| compound | symmetry | case | theory | remark | result |
|---|---|---|---|---|---|
| isolated Rh adatom at the B-type step (triangular microfacet) on Ag(111) | - | - | RPBE | the same calculation in r2SCAN+rVV10 missed its lab check on metal adatoms; the adatom is metastable, as it's lower once it enters or rearranges the surface | adatom adsorption energy at the lower step edge, referenced to the isolated atom (negative if bound) -3.105 eV |
| CN on RuAl(110) with mixed Al/Ru termination | - | 1.01 nm² cell | rev-vdW-DF2 | - | Φ at 10.9 adsorbates per nm² 7.74 eV; mean atoms-in-molecules (Bader) net charge per adsorbate at 10.9 per square nanometre -0.68 e; Φ at 11.8 adsorbates per nm² 8.13 eV; mean atoms-in-molecules (Bader) net charge per adsorbate at 11.8 per square nanometre -0.64 e |
| reaction Ir(EtCp)(chd)(g) → Ir(s) + cyclo[C(CHCH3)CHCHCHCH](g) + C6H6(g) + 3/2 H2(g) | - | chd: 1,3-cyclohexadiene | CCSD(T) with measured sublimation enthalpies | - | reaction enthalpy at 298 K 0.95 eV |
| monoclinic InGaZnO4 | #10 | complex of a lithium atom occupying a zinc lattice site and a zinc-on-gallium antisite, Ga and Zn ordered in rows, charge +1, spin 3/2, about C1 symmetry, nucleus: O with 1 Ga at 1.93 Å and 2 Zn at 2.06 to 2.08 Å, 5.87 Å from the atom with the most spin | HSE06 | - | p-projected spin magnetization within the atom's PAW sphere 0.616 electrons |
| zinc-blende SiGe | - | silver atom occupying a silicon lattice site, an ordered alloy, charge -2, spin 1/2, about C1 symmetry, nucleus: Si with 4 Ge at 2.40 to 2.41 Å, 6.01 Å from the atom with the most spin | PBEsol on HSE06 geometries | the isotropic part lacks core polarization | A_iso(²⁹Si) -16.7 MHz; ²⁹Si dipolar hyperfine coupling T (A∥ = a_iso + 2T) -3.43 MHz |
| O_i near the interfaces of the Hf0.5Zr0.5O2/SiO2/Si(001) stack | - | 1.5 Å into the amorphous SiO2 from interface 3, the second interface of SiO2 with Hf0.5Zr0.5O2, bonded to 1 O + 1 Si at charge 0, bonded to 2 Si at charge -2 | r²SCAN | one site in one model; not converged with the cell's size; the same calculation in HSE06 missed its lab check | U_eff = E(q+1) + E(q−1) − 2E(q) at q = -1 -0.67 eV |
| the aqueous oxidation of the Si-Si bond of SiHF-Si on an edge of a ten-atom cage cut from silicon and capped with H, as on a (100) face (a cluster model of silicon) by H2SO5 | - | 3 further explicit waters, etchant at 1 mol/L, its parts already together, multistep oxidation | LC-ωPBE-D3(BJ)/SMD//B3LYP-D4 | this method missed its lab check; the change with temperature is unreliable | log10(k_Eyring/s⁻¹) per bond at 80 °C with 1 mol/L pre-associated etchant -4.4; log10(k_Eyring/s⁻¹) per bond at 130 °C with 1 mol/L pre-associated etchant -3.5 |
| 4H-SiC | #186 | complex of a silicon-on-carbon antisite and the hydrogen interstitial, on the hexagonal site of C, net spin 1 μB at charge 0 and 0 μB at charge -1, in a metastable form at charge -1 | DD-r2SCAN + one-dimensional multiphonon theory with HSE06 coupling | one charge is never the lowest (negative U); other routes probably dominate; such values missed their lab check badly, and real capture can be far faster | hole capture cross-section σp at 300 K via direct multiphonon emission, defect charge q = -1 before capture 7e-18 cm² |
| amorphous InZnO_x (In/Zn = 2/1) | - | In atom (neighbours O at 2.01, 2.15, 2.35, 2.36 and 2.50 Å; H at 1.76 Å; nearest metal Zn at 3.07 Å; 1.76 Å from the defect) at an O vacancy holding one H (charge -1; as H on metal; the missing O was bonded to 3 In and 1 Zn; nearest metals In at 1.9 Å, In at 2.1 Å, In at 2.6 Å, Zn at 2.7 Å and In at 2.9 Å) | LAK on r2SCAN geometries | such values missed their lab check, which had only other elements; a learned potential made the glass; it may ionize in a larger cell; metals trap two of the electrons, and in HSE06 such forms are almost never as stable as charge +1 | C_Q(¹¹⁵In) -432 MHz; asymmetry parameter η of the electric field gradient tensor 0.54 |
| gaseous Mo(NtBu)2Me2 | - | name: bis(tert-butylimido)dimethylmolybdenum | binary-encounter-Bethe (BEB) theory on G0W0 levels//ωB97X-D3(BJ) | not checked against measurements | total electron-impact ionization cross section at 70 eV 40.8 Å²; total electron-impact ionization cross section at 100 eV 39.4 Å²; total electron-impact ionization cross section at 200 eV 31.0 Å²; total electron-impact ionization cross section at 500 eV 18.1 Å²; total electron-impact ionization cross section at 1000 eV 10.9 Å² |
| reaction Hf(N(CH3)2)3(NH)* → Hf(HN(CH3)2)(N(CH3)2)2N* on Hf/N-terminated HfN(100) | - | - | optB88-vdW//rev-vdW-DF2 | this method puts whole depositions too far uphill | reaction energy for separately adsorbed reactants and products 0.76 eV |
| thermal ALD of CoSi2 on Co/Si-terminated CoSi2(110) from Co(EtCp)2, then SiH3Cl | - | doses: 10 Pa for 2 s then 100 Pa for 10 s, with 5 s purges | a mean-field microkinetic model on RPBE//rev-vdW-DF2 (worse than guessing on published processes) | this model missed its lab check; growth from the precursor alone may be false; the model has no sink for the precursor's carbon, so any that stays limits growth; saturation is unsure, as dense layers rebuild the surface; no growth of CoSi2; that may be false, as this functional puts deposition too far uphill; not yet steady | net Co atom uptake per ALD cycle at 100 °C 0.00 atoms/nm²; net Si atom uptake per ALD cycle at 100 °C 0.0077 atoms/nm² |
| precursor complex in the gas-phase ligand metathesis of Sn(CH3)2Cl2 with Al(CH3)3 giving Sn(CH3)3Cl and Al(CH3)2Cl | - | singlet | ωB97X-D3(BJ) | - | Sn–Cl separation for the bond that undergoes scission in the reaction 2.38 Å; Sn-Cl MBO (bond broken on reaction) 0.76; Al–C separation for the bond that undergoes scission in the reaction 1.98 Å; Al-C MBO (bond broken on reaction) 0.97; Sn-C bond distance (bond that forms during the reaction) 3.36 Å; Sn-C MBO (bond formed on reaction) 0.06 |
| cubic CdTe | - | silver interstitial | DD-RSH-CAM + a hydrogenic model with r2SCAN's band mass | a lower state may be missing; spin-orbit coupling matters here, and is left out; less sure for a partly filled d or f shell; this method missed its lab check | (+/0) donor level above the valence band 1.95 eV; donor ionization energy (+/0) 0.01 eV |
| crystalline InGaZnO4 (R3m) containing 4.9×10²⁰ cm⁻³ of substitutional W on 4% of the Ga positions | - | crystal with Ga and Zn in separate layers, periodic array of neutral dopants, at the undoped r2SCAN lattice, site symmetry 3m, no spin-orbit coupling | LAK on r2SCAN geometries | not checked against measurements; another form is close in energy, and other methods may prefer it | Fermi velocity relative to that of the undoped band, corrected for supercell zone folding 0.99; Fermi-surface spectral weight of the unfolded band 99 %; projection of the band onto W atoms at the Fermi surface 0.4 %; replaced-atom character of the undoped band at the Fermi surface 0.7 % |
| 4H-SiC/SiO2 heterostructure formed on the polar faces | - | C atom (bonded to 1 F at 1.42 Å and 3 Si at 1.87 to 1.89 Å; bonded to the added F; 0.9 Å into the 4H-SiC from the interface at the C face (000-1) of 4H-SiC) at a C dangling bond (backed by three Si) with added F (charge 0; 0.2 Å into the 4H-SiC from the interface at the C face (000-1) of 4H-SiC) in a stack | r2SCAN ΔSCF on HSE06 geometries | atoms' shifts narrowly missed their lab check; one small model of the interface | C 1s chemical shift relative to the same atom in the absence of the defect 1.93 eV |
| wurtzite AlN | #186 | complex of a hafnium atom occupying an aluminum lattice site and a sulfur atom occupying a nitrogen lattice site, charge 0, spin 1, about C3v symmetry, nucleus: Al with 4 N at 1.84 to 1.91 Å, 3.2 Å from the atom with the most spin, mean of 6 alike | HSE06 | the isotropic part lacks core polarization | isotropic hyperfine parameter a for ²⁷Al 2.40 MHz; ²⁷Al anisotropic hyperfine constant b (A∥ = a + 2b) -0.62 MHz |
| Ge-I | - | complex of a substitutional boron impurity and a substitutional nitrogen impurity, net spin 2 μB at charge -2 and 1 μB at charge -3 | HISS + one-dimensional multiphonon theory with HSE06 coupling | one charge is never the lowest (negative U); the spin is unsure; it has rearranged away from the named sites; the pair isn't bound at some charges; from an extrapolated curve; other routes probably dominate; depends on where the coupling is taken; such values missed their lab check badly, and real capture can be far faster | hole capture cross-section σp at 300 K via direct multiphonon emission, defect charge q = -3 before capture 8.7e-21 cm² |
| gaseous SbH2(OtBu)⁻ | - | doublet, anion of: (tert-butoxo)dihydridoantimony | ωB97X-D3(BJ) | - | min. Sb-H distance (centre to ligand) 1.716 Å; longest Sb(center)–H(ligand) distance 1.811 Å; antimony–oxygen distance 2.276 Å; H–Sb–H interatomic angle 85 °; smallest hydrogen–antimony–oxygen angle 85 °; widest angle at antimony between Sb–H and Sb–O bonds 142 ° |
| amorphous In-Ga oxide (In:Ga = 1:2) | - | Ga atom (neighbours O at 1.85, 1.86, 1.89 and 1.91 Å; nearest metal Ga at 3.07 Å; 6.69 Å from the defect) at an O vacancy holding one H (charge 0; as H on metal; the missing O was bonded to 1 In and 2 Ga; nearest metals Ga at 1.7 Å, Ga at 1.9 Å, Ga at 3.0 Å, Ga at 3.2 Å and In at 3.3 Å) | LAK on r2SCAN geometries | a learned potential made the glass; it may ionize in a larger cell; this form is never the stable one in HSE06 | site-projected s spin magnetisation (PAW sphere) 0.008 electrons; p-projected spin density integrated over the atomic PAW sphere 0.005 electrons; local d spin magnetization in the PAW sphere 0.001 electrons |
| In-Ga-Zn oxide (amorphous, 3:1:2 metal atomic ratio) | - | O atom (bonded to 2 In, 1 Ga and 1 Zn; 3.40 Å from the defect) at an O vacancy holding two H (charge +2; as one H on metal and a hydroxyl; the missing O was bonded to 4 In; nearest metals In at 2.1 Å, In at 2.3 Å, In at 2.3 Å, In at 2.6 Å and Ga at 3.5 Å) | LAK on r2SCAN geometries | such values missed their lab check; a learned potential made the glass | C_Q(¹⁷O) 1.13 MHz |
| C_O-H complex near the a-Al2O3/a-InGa3Zn2O8 interface | - | 1.0 Å into the amorphous InGa3Zn2O8 from interface 1 | HISS | one site in one model; includes a wider rearrangement of the stack; the passivant doesn't stay bonded at the defect; an unsure charge correction; not checked against measurements | detachment energy of hydrogen as a free atom, with the charge state staying at +3 2.75 eV |
| Cl/Si(100)-(2×1) (1 ML, one Cl per dimer atom) | - | surface Cl atom (bonded to C of the adsorbate; 2.0 Å above the adsorbate-free surface's top heavy atom) beside reacted C2H2 (turned into C2H2Cl (with Cl from the slab, on Si)), coverage 0.85 per nm² | PBEsol ΔSCF on r2SCAN+rVV10 geometries | other products may be lower | Cl 2p3/2 binding energy (referenced to the vacuum level of the adsorbate-free surface, calibrated to one measured line) 205.16 eV |
| HfZrO4 | #7 | complex of a fluorine atom occupying an oxygen lattice site and a titanium atom occupying a hafnium lattice site, polar orthorhombic phase, Hf and Zr in alternate (001) planes, charge -1, spin 1, on the O site with 2 Hf and 1 Zr at a mean 2.11 Å, about C1 symmetry, nucleus: O with 2 Zr at 2.11 to 2.18 Å, 1 Ti at 2.16 Å and 1 Hf at 2.17 Å, 2.16 Å from the atom with the most spin | HSE06 | - | p-projected spin magnetization within the atom's PAW sphere 0.001 electrons |